Simulation summary

dissociation of adsorbed TiF4 into adsorbed TiF3 and F on the Ti-covered, Al-terminated Al3Ti(110) surface (17.9 Ti nm⁻²), periodic surface cell of 1.4 square nanometres by rev-vdW-DF2 (remark: the surface itself rearranges; the program warned about an electronic state) → Ti-F bond length in the transition state (breaking bond) 2.70 Å, magnitude of the TS imaginary frequency with the slab atoms held fixed 63 cm⁻¹, net Bader charge of the adsorbate at the transition state -2.20 e